First-principles data

AlI on the (111) surface of molybdenum; rev-vdW-DF2; nearest-neighbour Al_ads–Mo_surf distance: 2.63 Å; nearest-neighbour I_ads–Mo_surf distance: 2.79 Å; intramolecular Al–I bond length of the adsorbed species: 2.83 Å